{"compound": "vitreous TiO2", "system": "reaction Ti-O + H2O → Ti-OH + H-O of one molecule with one Ti-O bond, before exposure to the molecule, at a single typical 2.02 Å bond, target Ti 6-fold coordinated by O, leaving O 3-fold by Ti at 101° and 138° to the bond", "method": "r²SCAN+rVV10", "remark": "a learned potential made the glass", "Bader charge on the attacked Ti atom [e]": 2.34, "AIM charge on the departing oxygen atom [e]": -1.18}